hexagonal MoReTe4 (P-6m2, hexagonal), at a pressure of 1 GPa by rev-vdW-DF2 → density of states N(E) averaged over approximately EF ± 0.2 eV 0.616 states/eV per atom, near-EF spin polarization 15.13 %
trigonal MnFeNi (P3m1, trigonal), ε = -2.25% along [0001], all other strain components zero by PBE → density of states N(E) averaged over approximately EF ± 0.2 eV 1.234 states/eV per atom, avg. Fermi velocity vF 2.874 10⁵ m/s, ΔE vs. the undeformed cell 9.844 meV/atom, stress along the uniaxial loading direction (positive for tension) -13.39 GPa
orthorhombic Li8S (Immm, orthorhombic) by PBEsol → density of states N(E) averaged over approximately EF ± 0.2 eV 0.344 states/eV per atom
orthorhombic Nd2Zn3Tl3 (Pmmm, orthorhombic) by PBE → density of states N(E) averaged over approximately EF ± 0.2 eV 1.280 states/eV per atom, near-EF spin polarization 40.57 %, largest atomic spin magnetic moment 3.178 Bohr magnetons